Computed values

formula, system, method, remark, result
gaseous Si(NHtBu)2, name: bis(tert-butylamido)silicon, ωB97M-V//ωB97X-D3(BJ), not checked against measurements, vertical ionization energy 8.08 eV; adiabatic ionization energy 7.45 eV
gaseous Sn(NHMe)4, name: tetrakis(methylamido)tin, PBE0-D3(BJ)//ωB97X-D3(BJ), not checked against measurements, vertical ionization energy 7.71 eV; adiabatic ionization energy 7.37 eV; adiabatic electron affinity 0.18 eV; anion vertical detachment energy 1.44 eV
gaseous MoBr, name: molybdenum monobromide, PBE0-D3(BJ)//ωB97X-D3(BJ), "not checked against measurements; includes a large, rough spin-orbit shift", vertical ionization energy 8.12 eV; adiabatic ionization energy 8.08 eV
gaseous GeN, name: germanium mononitride, B2GP-PLYP-D3(BJ)//ωB97X-D3(BJ), not checked against measurements; spin-contaminated, vertical ionization energy 9.58 eV; adiabatic ionization energy 9.21 eV; vertical electron affinity 3.18 eV; adiabatic electron affinity 3.16 eV
gaseous SiFCl3, name: trichlorofluorosilane, B2GP-PLYP-D3(BJ)//ωB97X-D3(BJ), -, vertical ionization energy 12.02 eV; adiabatic ionization energy 11.63 eV; adiabatic electron affinity 0.55 eV
gaseous Sb(vinyl)2, name: divinylantimony, r2SCAN-D4//ωB97X-D3(BJ), not checked against measurements, vertical ionization energy 7.26 eV; adiabatic ionization energy 7.27 eV; vertical electron affinity 1.20 eV; adiabatic electron affinity 1.34 eV; anion vertical detachment energy 1.32 eV
gaseous Mo(OH)4, name: tetrahydroxomolybdenum, PBE0-D3(BJ)//ωB97X-D3(BJ), not checked against measurements, vertical ionization energy 7.94 eV; adiabatic ionization energy 7.01 eV
gaseous W(CO)5(CNMe), name: pentacarbonyl(methyl isocyanide)tungsten, ωB97M-V//ωB97X-D3(BJ), not checked against measurements; far from the other functionals, vertical ionization energy 7.38 eV; adiabatic ionization energy 7.21 eV